DFT results

- NbAuAl (space group I4mm), neutral Nb monovacancy, 27-atom cell, from the pure elements: r2SCAN meta-GGA ΔE$_{f}$ 1.6 eV
- Y$_{3}$Ru$_{3}$Ga$_{8}$ (space group C2/m), Cu replacing Ru (4-fold site), 1 in 6: r2SCAN+rVV10 ΔE$_{sub}$ 0.2 eV
- mercury polonide (space group P3$_{1}$21), Cd replacing Hg, 3.7% Cd: DD-RSH-CAM (remark: doubtful: the step to a band edge, which was taken from another method's bands, may not hold here) calculated widest band gap in the vicinity of the Fermi level 0.439 eV, calculated E$_{gap}$ (HOMO-LUMO) 0.439 eV
- Sn$_{3}$Ge$_{2}$Se$_{10}$ (space group P$\bar{1}$), neutral Se monovacancy (site 4 of 5), 30-atom cell, from the pure elements: r2SCAN+D3(BJ) ΔE$_{f}$ 1.4 eV
- Fe3RuCo2Ni2 (space group Fmm2): GGA-PBEsol volume 11 Å3/atom
- HfZr$_{2}$Ti$_{2}$N$_{5}$ (space group I4mm): GGA-PBEsol C$_{33}$ 566.5 GPa, C$_{44}$ 135.6 GPa, Poisson's ratio (Voigt–Reuss–Hill average) 0.241, longitudinal wave velocity of the polycrystalline aggregate 7.905 km/s, aggregate shear-wave velocity V$_{S}$ 4.616 km/s, Debye temperature derived from elastic moduli 688.5 K
- cadmium diarsenide(001) surface (space group P2$_{1}$/c), 8.2 Å film: r2SCAN meta-GGA (remark: doubtful: the cells may differ in a second way, such as a distortion that only some of them made, so their differences needn't come from the stated change) ionisation energy 4.7 eV
- A15 Mo$_{3}$Ge (space group Pm$\bar{3}$n): HISS density of electronic states g(E) within roughly 0.4 eV on either side of the Fermi level 0.386 states/eV per atom
- Au$_{6}$Ag$_{5}$Ge (space group Immm), neutral Ag monovacancy (site 2 of 3), 36-atom cell: vdW-DF-C09 density of electronic states g(E) within roughly 0.4 eV on either side of the Fermi level 0.307 states/eV per atom
- L12 titanium trialuminide (space group Pm$\bar{3}$m): HSE06 hybrid DFT density of electronic states g(E) within roughly 0.4 eV on either side of the Fermi level 0.430 states/eV per atom
- La$_{2}$IrPd(010) surface (space group P2$_{1}$/m), 4.4 Å film: r2SCAN meta-GGA calculated band gap 0.0 eV
- B$_{6}$C (space group R$\bar{3}$m), Ga replacing C, 12.5% Ga: r2SCAN meta-GGA density of electronic states g(E) within roughly 0.4 eV on either side of the Fermi level 0.068 states/eV per atom
- BaV$_{2}$F$_{6}$ (space group P$\bar{3}$1m): SevenNet-l3i5 (machine-learned potential) (remark: not the ground state) lowest ω$_{opt}$(Γ) (< 0 if imaginary) 88.00 cm^-1
- Fr$_{2}$TlRhF$_{6}$(110) surface (space group Fm$\bar{3}$m), 9.8 Å film: HSE06 hybrid DFT ionisation energy 6.1 eV
- Zr$_{2}$S$_{3}$ (space group C2/m), neutral Zr monovacancy (site 3 of 3), 30-atom cell: TM density of electronic states g(E) within roughly 0.4 eV on either side of the Fermi level 0.347 states/eV per atom
- Ru4Pd4Sb3As (space group P-43m): PET-OMAD-S (machine-learned potential) enthalpy of formation -0.1 eV per atom
- CrWN$_{2}$ (space group Cm), neutral N self-interstitial, 32-atom cell, from the pure elements: r2SCAN meta-GGA (remark: doubtful: it includes the strain energy of another functional's geometry) ΔE$_{f}$ 4.5 eV
- CoPt4, (10-11) film, about 7 Å thick ({733} on the underlying cubic axes), with Ir for the outermost Pt: vdW-DF-cx density of electronic states g(E) within roughly 0.2 eV on either side of the Fermi level 1.550 states/eV per atom, spin polarization around the Fermi energy -10.61 %, largest single-site spin moment (m$_{max}$) 1.902 μB
- Cu$_{3}$Ru$_{3}$NbIr (space group P3m1): r2SCAN meta-GGA density of electronic states g(E) within roughly 0.4 eV on either side of the Fermi level 0.730 states/eV per atom, ΔH$_{mix}$ relative to Cu$_{3}$Ru$_{3}$Ir$_{2}$ (P$\bar{3}$m1) and Cu$_{3}$Ru$_{3}$Nb$_{2}$ (P$\bar{3}$m1) 18.66 meV/atom
- Ti$_{3}$SiO$_{8}$ (space group Pm), vanadium replacing Ti (site 3 of 3), 1 in 6: r2SCAN meta-GGA ΔE$_{sub}$ 2.4 eV
- TaHf$_{2}$S$_{4}$TeSe (space group Cm): HSE06+D3(BJ) density of electronic states g(E) within roughly 0.4 eV on either side of the Fermi level 0.360 states/eV per atom, ΔH$_{mix}$ relative to TaHf$_{2}$S$_{4}$Se$_{2}$ (Cm) and TaHf$_{2}$S$_{4}$Te$_{2}$ (Cm) -0.783 meV/atom
- molybdenite (moly disulfide) (space group P6$_{3}$/mmc), La replacing Mo, 1 in 8: rVV10 (remark: doubtful) total magnetic moment per cell 1.844 μB, largest single-site spin moment (m$_{max}$) 0.253 μB
- Pb$_{6}$S$_{4}$SeTe (space group Cm), neutral S monovacancy (site 2 of 4), 36-atom cell: r2SCAN+rVV10 average nearest-neighbor outward relaxation at the defect site -0.130 angstrom, maximum change in position of a host atom 0.410 angstrom
- ZrPd$_{12}$Bi$_{3}$ (space group P4/mmm), neutral O in an interstitial position, 32-atom cell: HSE06 hybrid DFT density of electronic states g(E) within roughly 0.4 eV on either side of the Fermi level 0.378 states/eV per atom
- HgCd$_{2}$(001) surface (space group I4/mmm), 17.3 Å film: GGA-PBEsol surface energy per unit area 0.9 J m-2
- TiAuIn$_{2}$ (space group P4/mmm), Al replacing In, 1 in 16: GGA-PBEsol density of electronic states g(E) within roughly 0.4 eV on either side of the Fermi level 0.543 states/eV per atom
- RbGdO$_{2}$(11$\bar{2}$0) surface (space group R$\bar{3}$m), 5.3 Å film: GGA-PBEsol calculated band gap 1.3 eV
- ScAuSnS2Se (space group Cmcm): HSE06 hybrid DFT calculated widest band gap in the vicinity of the Fermi level 0.905 eV, calculated E$_{gap}$ (HOMO-LUMO) 0.905 eV
- RhNiSi$_{2}$ (space group P4mm), Pt replacing Ni, 1 in 8: r2SCAN meta-GGA ΔE$_{sub}$ -0.4 eV
- AgCuAl$_{2}$Te$_{4}$ (space group I$\bar{4}$2m), Zn replacing Al, 1 in 8: GGA-PBEsol calculated widest band gap in the vicinity of the Fermi level 0.628 eV, calculated E$_{gap}$ (HOMO-LUMO) 0.000 eV
- SrScCuSSe$_{2}$ (space group Cmcm): PET-MAD-S 1.6 (machine-learned potential) lowest ω$_{opt}$(Γ) (< 0 if imaginary) 71.39 cm^-1
- Pt2Pd10AsP (space group I4/mmm): r2SCAN meta-GGA enthalpy of formation -0.3 eV per atom